DFT results

Task: estimate the DFT (r2SCAN) result for rhombohedral Sc$_{2}$TlC (R$\bar{3}$m).
Answer: surface energy γ of the lowest-energy face in its most stable termination 0.91 J m-2 and Φ (lowest-energy face, lowest-energy termination) 4.56 eV